BaSnBi2 (Cmcm); MACE-MPA-0 (machine-learned potential); average volume per atom: 36.0 Å3/atom
Ti4Nb3 (No. 11), neutral Nb vacancy (site 2 of 3), Nb-rich environment, 28 atoms per supercell; vdW-DF3-opt1 (remark: doubtful: it includes the strain energy of another functional's geometry); energy of formation: 2.19 eV
(0 1 0) MgTe surface (No. 59), 21.0 Å slab; HSE; mean nearest-neighbour (NN) spacing: 2.775 Å; slab thickness between the outermost nuclei: 18.77 Å; separation of the closest pair of atoms: 2.727 Å
(0 0 1) ScIrO4 surface (No. 14), 10.6 Å slab; HSE (remark: doubtful: it includes the strain energy of another functional's geometry); surface energy σ: 1.21 J/m^2
In3N2As (No. 156); HISS; calculated electronic gap between occupied and empty levels: 0.000 eV
Mg2Zn3S4Se (I-4m2), (100) surface, 3.9 Å film; r²SCAN; EA: 3.09 eV
TaNb3VN5 (No. 38), neutral Ta vacancy, 50-site supercell, all Δμ = 0 relative to the elemental phases; PET-OMat-S (machine-learned potential); energy of formation: 2.76 eV
MgLa2Co2 (No. 12); HSE; average DOS within approximately ±0.2 eV of the Fermi level: 0.372 states/eV per atom
BiSbTe3, neutral Te-on-Bi antisite defect in a sheet, 20-atom supercell; r²SCAN (remark: doubtful); work function φ: 4.87 eV
(1 1 0) α-Rb2Te surface (No. 62), 9.4 Å slab; HSE12s+SOC; ionisation energy: 3.34 eV; vs measured: Rb2Te (phase not stated): ionisation energy = 3.7 eV (photoemission threshold)
Sr2RhAuC (No. 123); r²SCAN; C33: 305.2 GPa; C44: 15.06 GPa; Poisson's ratio (Hill): 0.290; longitudinal sound speed in the polycrystalline material: 4.014 km s⁻¹; vt (polycrystal): 2.183 km s⁻¹; Debye temperature from elastic constants: 254.8 K
NbWS3Te (No. 25); optPBE-vdW; average DOS within approximately ±0.4 eV of the Fermi level: 0.475 states/eV per atom